| compound | space group | theory | result |
|---|---|---|---|
| Y3CaS4 | Pmmm, No. 47 | r²SCAN | ωp 4.89 eV; root-mean-square Fermi velocity 7.49 ×10⁵ m/s; product of electrical resistivity ρ and carrier mean free path λ 16.2 ×10⁻¹⁶ Ω m²; ωp,min 3.16 eV; maximum plasma energy ħω_p 5.96 eV; ρλ product along the best axis 11.6 ×10⁻¹⁶ Ω m² |
| Ag5Pd | Cmmm, No. 65 | r²SCAN | C11 140 GPa; C12 104 GPa; C13 98.7 GPa; C22 138 GPa; C23 103 GPa; C33 140 GPa |
| BiCoZr2 | P2_1/m, No. 11 | r²SCAN | absolute value of the nuclear quadrupole coupling constant of bismuth 78.5 MHz; highest Bi NQR frequency 12.4 MHz |
| InLuO3 | P6_3cm, No. 185 | r²SCAN | electron DOS effective mass 0.35 m0; effective conduction band density of states (300 K) 5.3e+18 per cm³; energy difference between the first and second conduction bands 1.02 eV; hole effective mass 2.8 m0; density of states effective mass of holes 8.7 m0; valence-band effective DOS at 300 K 6.5e+20 per cm³ |
| PaCs3Se8 | I-42m, No. 121 | r2SCAN+rVV10 shifted to the HSE06 gap | refractive index in the long-wavelength limit 2.28; electronic dielectric constant 5.22; n(589 nm) 2.55; zero-frequency electronic birefringence Δn(0) 0.267; optical birefringence at 589 nm 0.296; direct absorption onset at α = 1 μm⁻¹ 2.35 eV |
| Cu2YKO4 | P4/mmm, No. 123 | r²SCAN | ΔE to next VB (same spin) 0.00 eV |
| Sr2RhSn8 | P4/mmm | r²SCAN | V/N 26.3 Å³/atom |
| ZrRb2SeS2 | Cmcm, No. 63 | r2SCAN+rVV10 | shortest Zr–Se distance 2.48 Å; shortest Zr–S distance 2.53 Å; shortest Rb–S distance 3.33 Å |
| Bi2Pd3Te2 | C2/m, No. 12 | r²SCAN | 5s orbital population per Te atom (occupied states) 1.8; EF-referenced center of mass of the occupied Te 5s partial DOS -11.59 eV; 5p orbital population per Te atom (occupied states) 4.2; EF-referenced center of mass of the occupied Te 5p partial DOS -3.23 eV |
| PmTlGeS4 | P2_1/m, No. 11 | r2SCAN+rVV10 shifted to the HSE06 gap | refractive index nb at 589 nm 2.56; refractive index at 589 nm for light polarized at 38° to a 2.57; principal refractive index at 589 nm (axis inclined 20° to c) 2.66 |
| Gd2VO8P | I-4m2, No. 119 | r²SCAN | V/N 13.1 Å³/atom |
| Ba2Fe4CP3 | Amm2 | r²SCAN | log-log slope of magnetic moment versus volume 1.85; K 67.2 GPa |